DFT results

Sr3ScIrO6 in R-3c
functional: r²SCAN
mean phonon frequency (Sr): 147 cm-1
mean phonon frequency (Sc): 297 cm-1
mean phonon frequency (Ir): 187 cm-1
mean phonon frequency (O): 401 cm-1

zircon ThGeO4
functional: r²SCAN
mean phonon frequency (Th): 131 cm-1
mean phonon frequency (Ge): 305 cm-1
mean phonon frequency (O): 427 cm-1

SrCaMgP2 in Cmc2_1
functional: r²SCAN+rVV10
mean phonon frequency (Sr): 107 cm-1
mean phonon frequency (Ca): 186 cm-1
mean phonon frequency (Mg): 257 cm-1
mean phonon frequency (P): 230 cm-1

Sr3TbRhO6 in R-3c
functional: r²SCAN
mean phonon frequency (Sr): 144 cm-1
mean phonon frequency (Tb): 156 cm-1
mean phonon frequency (Rh): 250 cm-1
mean phonon frequency (O): 387 cm-1

Cd2GeSiP4 in I-4
functional: r²SCAN
mean phonon frequency (Cd): 100 cm-1
mean phonon frequency (Ge): 192 cm-1
mean phonon frequency (Si): 348 cm-1
mean phonon frequency (P): 300 cm-1

Na2GeS3 in P2_1/c
functional: r²SCAN
mean phonon frequency (Na): 137 cm-1
mean phonon frequency (Ge): 210 cm-1
mean phonon frequency (S): 225 cm-1

HgZnS2 in Cm
functional: r²SCAN
mean phonon frequency (Hg): 57 cm-1
mean phonon frequency (Zn): 144 cm-1
mean phonon frequency (S): 255 cm-1

Y2MgVO6 in P2_1/c
functional: r²SCAN+U
mean phonon frequency (Y): 178 cm-1
mean phonon frequency (Mg): 357 cm-1
mean phonon frequency (V): 325 cm-1
mean phonon frequency (O): 428 cm-1

Li3AmSb2 in P-3m1
functional: r²SCAN
mean phonon frequency (Li): 289 cm-1
mean phonon frequency (Am): 73 cm-1
mean phonon frequency (Sb): 97 cm-1

Sr3LaNb3O12 in R3
functional: r²SCAN
mean phonon frequency (Sr): 131 cm-1
mean phonon frequency (La): 121 cm-1
mean phonon frequency (Nb): 259 cm-1
mean phonon frequency (O): 404 cm-1

Hf2ZrNi4Sb4 in I-42m
functional: r²SCAN
mean phonon frequency (Hf): 131 cm-1
mean phonon frequency (Zr): 186 cm-1
mean phonon frequency (Ni): 202 cm-1
mean phonon frequency (Sb): 146 cm-1

MnP-type PtGe
functional: r²SCAN
mean phonon frequency (Pt): 100 cm-1
mean phonon frequency (Ge): 177 cm-1